{"compound": "CH2C(C)C(C)CH2O/Ru(0001) adsorption system", "method": "rev-vdW-DF2", "remark": "this method missed its lab check", "reaction energy to form it from the gases CH4, H2O and H2 [eV]": 5.86}
{"compound": "NH2 adsorbed on Mo(110) precovered with 2.9 (CH3)3CN per nm²", "system": "1.75 nm² cell", "method": "RPBE//rev-vdW-DF2", "remark": "the same calculation in rev-vdW-DF2 missed its lab check on clean surfaces", "formation energy (reference species: NH3(g), H2(g)) [eV]": -0.39}